Calculated properties

formula & symmetry & theory & result \\
\hline
Ca-Hg compound CaHg3 & #194 & r2SCAN & DOS at E_F with SOC 0.41 per eV per atom \\
CdC7H2O6·3H2O & P1 & r2SCAN & Bader partial charge averaged over Cd sites 1.45 e; Bader partial charge averaged over H sites 0.51 e; Bader partial charge averaged over C sites 0.80 e; Bader partial charge averaged over O sites -1.24 e \\
lanthanum nickel germanide LaNiGe3 & #107 & r2SCAN & ΔE_f -0.6 eV per atom \\
barium strontium titanium oxide BaSr4Ti5O15 & #123 & r2SCAN shifted to the HSE06 gap & photon energy at which the direct absorption coefficient reaches 1 μm⁻¹ 3.65 eV; theoretical absorption edge offset above E_g 0.36 eV; photon energy at which the direct absorption coefficient reaches 10 μm⁻¹ 4.02 eV; α at 589 nm (direct transitions only) 0.00 per μm; theoretical maximum power conversion efficiency of a 0.5 μm thick solar cell from direct absorption 0.6 % \\
CaMgF4 & C2/c & r2SCAN & C44 43.6 GPa; C55 50.9 GPa; C66 36.0 GPa; C15 -1.4 GPa; C25 -1.8 GPa; C35 -6.1 GPa \\
Ta-Pd-Sn compound TaPd6Sn & #123 & r2SCAN & reflectivity at 450 nm 59 %; reflectivity at 550 nm 63 %; reflectivity at 633 nm 60 %; reflectivity at 650 nm 61 % \\
strontium lead chromium chloride SrPb2CrCl8 & #10 & r2SCAN+U+rVV10 & minimum chromium–chlorine bond distance d_min 2.44 Å; minimum lead–chlorine bond distance d_min 2.81 Å; minimum strontium–chlorine bond distance d_min 2.85 Å \\
Y-Pd-In compound YPd8In2 & #12 & r2SCAN & theoretical band gap E_g 0.0 eV \\
C7H8CdN4O5S & P21 & r2SCAN+rVV10 & effective mass of holes in the b direction 6.8 m_e; hole effective mass at 3 degrees from the direction perpendicular to the bc plane 20 m_e; valence-band hole effective mass at an angle of 3° to c 37 m_e \\
gold germanide Au13Ge2 & #2 & r2SCAN & ΔE_f 0.1 eV per atom \\
Co2Fe3V(PO4)6 & P1 & r2SCAN+U & P 3p orbital occupancy per atom 1.0; band center ε_3p − E_VBM of occupied P states -5.42 eV; O 2p orbital occupancy per atom 5.1; band center ε_2p − E_VBM of occupied O states -3.25 eV \\
Ba2ZnBi2 & Ibam & r2SCAN+rVV10 shifted to the HSE06 gap & refractive index extrapolated to infinite wavelength 3.49; electronic contribution to the dielectric constant 12.2; n at 589 nm 4.04; birefringence in the long-wavelength limit 0.274; birefringence at 589 nm 0.599; photon energy at which the direct absorption coefficient reaches 1 μm⁻¹ 0.94 eV \\
indium selenide In2Se5 & #15 & r2SCAN+rVV10 & Se–Se nearest-neighbor distance 2.38 Å; minimum indium–selenium bond distance d_min 2.54 Å \\
V-W-Ni-Ir compound VWNiIr & #47 & r2SCAN & unscreened Drude plasma energy 5.64 eV; smallest eigenvalue of the unscreened plasma frequency tensor 5.45 eV; lowest plasmon energy 15.28 eV; solar absorptance at zero transmittance 35 %; fraction of daylight transmitted by a 10-nm-thick film 11 %; bandwidth of hyperbolic dispersion 0.00 eV \\
ZnPaMo2O8 & I-4 & r2SCAN+U & Pa local moment 0.08 μB \\
hafnium nickel antimonide Hf2NiSb & #11 & r2SCAN & minimum nickel–antimony bond distance d_min 2.57 Å; minimum hafnium–nickel bond distance d_min 2.63 Å \\